DFT results

Cu3Au-type TiPt$_3$, at a pressure of 12 GPa / HSE06 / frequency of the lowest Γ-point optical mode (negative values denote imaginary frequencies): 114.5 cm-1
lithium scandium nickel silicide LiScNiSi [F$\bar{4}$3m, #216], under biaxial strain of -1.2% in the (001) plane / rev-vdW-DF2 / frequency of the lowest Γ-point optical mode (negative values denote imaginary frequencies): 213.9 cm-1
barium palladium oxide Ba$_2$PdO$_4$ [Cmmm, #65] / LDA / frequency of the lowest Γ-point optical mode (negative values denote imaginary frequencies): 70.43 cm-1
zirconium disulphide [Fd$\bar{3}$m, #227] / r2SCAN / frequency of the lowest Γ-point optical mode (negative values denote imaginary frequencies): 59.21 cm-1 / Tr(κ$_L$)/3 at room temperature: 4.788 W/m-K / orientation-averaged phonon thermal conductivity at room temperature for isotopically pure material: 4.839 W/m-K; vs measured: ZrS2 (P-3m1): thermal conductivity = 2.22 W/(m K)
lanthanum gallium silicide La$_2$GaSi$_2$ [P4/mbm, #127] / HSE06 / frequency of the lowest Γ-point optical mode (negative values denote imaginary frequencies): 60.73 cm-1
hafnium(IV) sulfide [P6$_3$mc, #186] / rVV10 / frequency of the lowest Γ-point optical mode (negative values denote imaginary frequencies): 18.71 cm-1
Al$_2$Ga$_2$SbAs$_3$ [Pmm2, #25] / GFN1-xTB (tight binding) / frequency of the lowest Γ-point optical mode (negative values denote imaginary frequencies): 11.92 cm-1
lanthanum aluminum gallium oxide La$_4$Al$_3$GaO$_{12}$ [P$\bar{1}$, #2] / HSE06 / frequency of the lowest Γ-point optical mode (negative values denote imaginary frequencies): 24.49 cm-1
C40 tantalum digermanide, at a pressure of 5 GPa / PBEsol / frequency of the lowest Γ-point optical mode (negative values denote imaginary frequencies): 73.81 cm-1
strontium tin gallium silicide Sr$_2$SnGaSi [Pm, #6] / PET-MAD-S 1.6 (machine-learned potential) / frequency of the lowest Γ-point optical mode (negative values denote imaginary frequencies): 80.63 cm-1
CsClF6 [R-3] / r²SCAN+D3(BJ)-ATM / frequency of the lowest Γ-point optical mode (negative values denote imaginary frequencies): 72.74 cm-1 / mean clamped-ion dielectric constant: 2.454 / long-wavelength refractive index n$_∞$ averaged over polarisation directions: 1.567 / birefringence (n$_e$ − n$_o$): 0.015
intermetallic MoPtAl$_2$ [P4/mmm, #123], (001) biaxial strain, ε$_∥$ = -3%, ε$_⊥$ = 0 / HSE06 / frequency of the lowest Γ-point optical mode (negative values denote imaginary frequencies): 111.8 cm-1
SrNiTeO$_6$ [P312, #149] / SevenNet-0+D3(BJ) (machine-learned potential) / frequency of the lowest Γ-point optical mode (negative values denote imaginary frequencies): 91.24 cm-1
RbTlSe [R3m], on the lattice of RbTlS / r²SCAN+D3(BJ)-ATM / frequency of the lowest Γ-point optical mode (negative values denote imaginary frequencies): 73.64 cm-1 / mean clamped-ion dielectric constant: 5.714 / long-wavelength refractive index n$_∞$ averaged over polarisation directions: 2.390
CdBeZn2S4 [R3m] / r2SCAN / frequency of the lowest Γ-point optical mode (negative values denote imaginary frequencies): 43.16 cm-1 / lattice contribution to the thermal conductivity normal to the c axis at room temperature: 7.742 W/m-K
Sr$_2$ZnO$_2$Br$_2$ [C2/m, #12] / PBEsol / frequency of the lowest Γ-point optical mode (negative values denote imaginary frequencies): 60.46 cm-1 / mean clamped-ion dielectric constant: 3.885 / long-wavelength refractive index n$_∞$ averaged over polarisation directions: 1.971
intermetallic MgLi$_5$ [P$\bar{6}$2m, #189], fixed MgSn$_5$ cell / PBEsol / frequency of the lowest Γ-point optical mode (negative values denote imaginary frequencies): 106.8 cm-1
wolframite-type scandium orthotantalate [P2/c, #13], +2% [100] uniaxial strain, lateral dimensions fixed / r²SCAN+D3(BJ) / frequency of the lowest Γ-point optical mode (negative values denote imaginary frequencies): 113.3 cm-1 / mean clamped-ion dielectric constant: 4.663 / long-wavelength refractive index n$_∞$ averaged over polarisation directions: 2.159
CdAsO$_2$Cl [P2$_1$/m, #11], fixed CdSbO$_2$Cl cell / r²SCAN+D4 / frequency of the lowest Γ-point optical mode (negative values denote imaginary frequencies): -262.5 cm-1 / mean clamped-ion dielectric constant: 4.031 / long-wavelength refractive index n$_∞$ averaged over polarisation directions: 2.008
lutetium aluminum niobium oxide LuAlNb$_2$O$_8$ [Cm, #8] / HSE06 / frequency of the lowest Γ-point optical mode (negative values denote imaginary frequencies): 87.36 cm-1
AgCu$_2$AsTe$_4$ [I$\bar{4}$2m, #121] / PET-OMAD-S (machine-learned potential) / frequency of the lowest Γ-point optical mode (negative values denote imaginary frequencies): 31.39 cm-1
intermetallic LaZn$_2$Al$_2$ [P4/mmm, #123], fixed SrZn$_2$Al$_2$ cell / PBEsol / frequency of the lowest Γ-point optical mode (negative values denote imaginary frequencies): 117.6 cm-1 / ab-plane electron-phonon resistivity at room temperature: 14.79 uOhm cm / ρ$_c$ (phonon-limited, 300 K): 19.95 uOhm cm / electron-phonon coupling strength λ: 0.253 / electron mean free path at room temperature: 13.53 nm
intermetallic YPdAu$_4$ [F$\bar{4}$3m, #216] / PBEsol / frequency of the lowest Γ-point optical mode (negative values denote imaginary frequencies): 22.67 cm-1 / electron-phonon coupling strength λ: 0.856 / electron mean free path at room temperature: 4.188 nm
Ca2ZrSnN4 [P2/m], at 4 GPa / PBEsol / frequency of the lowest Γ-point optical mode (negative values denote imaginary frequencies): 103.8 cm-1
CoPdAgIn [Pmmm], +4.5% shear strain between [001] and [010] / HSE06 / frequency of the lowest Γ-point optical mode (negative values denote imaginary frequencies): 96.56 cm-1
monoclinic Cu$_2$SiS$_3$, +3.6% [010]/[100] shear strain / PBEsol / frequency of the lowest Γ-point optical mode (negative values denote imaginary frequencies): 68.64 cm-1
intermetallic HfZr$_3$Pd$_2$ [P4mm, #99], at a pressure of 8 GPa / HSE06 / frequency of the lowest Γ-point optical mode (negative values denote imaginary frequencies): 73.84 cm-1
Cd4BeSe2Te3 [Imm2] / PBEsol / frequency of the lowest Γ-point optical mode (negative values denote imaginary frequencies): 28.84 cm-1
sodium zinc oxide Na$_2$ZnO$_2$ [I4/mmm, #139] / PBEsol / frequency of the lowest Γ-point optical mode (negative values denote imaginary frequencies): 113.6 cm-1 / mean clamped-ion dielectric constant: 3.285 / long-wavelength refractive index n$_∞$ averaged over polarisation directions: 1.812
Ir1 Li1 Se2 [P$\bar{3}$m1] / PBEsol / frequency of the lowest Γ-point optical mode (negative values denote imaginary frequencies): 185.6 cm-1
HfSnSe$_2$Te$_2$ [C2/m, #12], (100) biaxial strain, ε$_∥$ = +2%, ε$_⊥$ = 0 / rVV10 / frequency of the lowest Γ-point optical mode (negative values denote imaginary frequencies): 11.80 cm-1
HfZrGe$_2$O$_8$ [I$\bar{4}$m2, #119], under biaxial strain of +0.8% in the (100) plane / r2SCAN / frequency of the lowest Γ-point optical mode (negative values denote imaginary frequencies): 122.1 cm-1 / Tr(κ$_L$)/3 at room temperature: 10.46 W/m-K / lattice contribution to the thermal conductivity normal to the c axis at room temperature: 10.08 W/m-K / κ$_L$,c(300 K): 11.22 W/m-K / orientation-averaged phonon thermal conductivity at room temperature for isotopically pure material: 10.55 W/m-K